DFT results

[r²SCAN+rVV10] In (Fm-3m), (110) surface: WF = 4.0 eV [measured: In (tetragonal, In type, I4/mmm): work function = 4.08 eV]